Computed values

(10-14) facet of NiCl2, ligand transfer Cl* + HI → I* + HCl, which hands I to a top Ni atom (originally bonded to 5 Cl), A = 1.44 nm² per surface cell | r2SCAN+rVV10 (remark: the saddle may be that of another motion) | interatomic I-Ni distance in the activated complex (bond made by the reaction) 4.66 Å | interatomic H-Cl distance in the activated complex (bond made by the reaction) 1.48 Å | H-I separation at the saddle point (bond broken in the reaction) 1.98 Å | Cl-Ni separation at the saddle point (bond broken in the reaction) 2.32 Å | lower bound on the imaginary frequency of the first-order saddle point 40 cm⁻¹